DFT results

rev-vdW-DF2//r²SCAN+rVV10 run on α-cristobalite SiO₂(101) slab terminated by 4.9 single Si–OH groups per nm² of surface, etch step (*O)3Si(OH) + HCOOH(g) → (*O)2Si(OCHO)(OH) + *OH (HCOOH breaking the Si-O back bond), in-plane cell area of 1.63 nm² (remark: r2SCAN+rVV10 missed its lab check on barriers) finished: barrier height ΔE‡ above the adsorbed pre-reaction complex = 1.59 eV, saddle-point energy relative to the separated-reactant asymptote = 0.80 eV, ΔE‡_rev = 0.04 eV, overall energy barrier (largest rise from any state to a later one) = 1.59 eV
r²SCAN+rVV10 run on ScF3(100) at its fivefold site, ligand transfer F* + SiCl2(CH3)2 → Cl* + SiFCl(CH3)2, which hands Cl to a top Sc atom (originally bonded to 5 F), 1.62 nm² cell (remark: this method missed its lab check on barriers) finished: barrier height measured from the adsorbed state = 0.61 eV, saddle-point energy relative to the separated reactants = -0.38 eV, backward barrier from the adsorbed product state = 0.74 eV, effective barrier including desorption, defined as the largest rise from any state to a later state = 0.68 eV
rev-vdW-DF2//r²SCAN+rVV10 run on amorphous Si3N4 with 4.3 NH2 and 4.3 NH per nm², reaction Mo(PhEt)2 → Mo(PhEt)* + PhEt (Mo(PhEt)2 = bis(ethylbenzene)molybdenum) at a full inhibitor layer of acetylacetone (enol) (bound by Hacac + NH2* → C5H7O2* + NH3; 3.4 per nm²), less one molecule per cell,, 1.16 nm² cell (remark: not checked against measurements; crowded by its periodic images; from a constrained structure, not a true saddle; its edge-sharing tetrahedra may be unusually reactive; one patch of a glass that a learned potential made; the slab has a lower form; the true top may be higher) finished: barrier height measured from the adsorbed state = 3.49 eV
ωB97M-V//r²SCAN+rVV10 run on H-terminated Si(001)-(2×1) except at the reaction site, reaction SiH2Cl2(g) → SiHCl2* + H* (dissociative adsorption) at the two atoms of one dimer (bare Ge and bare Ge), surface supercell of 2.36 nm² (remark: r2SCAN+rVV10 missed its lab check on barriers) finished: ΔE‡ (from the adsorbed state) = 0.69 eV, ΔETS with reactants at infinite separation as reference = 0.15 eV, backward reaction barrier = 2.19 eV, overall energy barrier (largest rise from any state to a later one) = 0.69 eV
rev-vdW-DF2//r²SCAN+rVV10 run on bare TiN(100) slab, reaction Ru(tmm)(CO)3 → Ru(tmm)(CO)2* + CO* (Ru(tmm)(CO)3 = tricarbonyl(trimethylenemethane)ruthenium) at a full inhibitor layer of CF3COOH (bound by CF3COOH → C2O2F3* + ½ H2; 5.6 per nm²), supercell area of 1.78 nm² (remark: not checked against measurements; from a constrained structure, not a true saddle; its electronic state is in doubt) finished: barrier height measured from the adsorbed state = 6.16 eV
rev-vdW-DF2//r²SCAN+rVV10 run on H-terminated Si(001)-(2×1) except at the reaction site, reaction NH3(g) → NH2* + H* (dissociative adsorption) at neighbouring atoms of two dimers in one row (bare Si and bare Si), surface supercell of 2.36 nm² (remark: r2SCAN+rVV10 missed its lab check on barriers) finished: ΔE‡ (from the adsorbed state) = 0.39 eV, ΔETS with reactants at infinite separation as reference = -1.02 eV, backward reaction barrier = 1.44 eV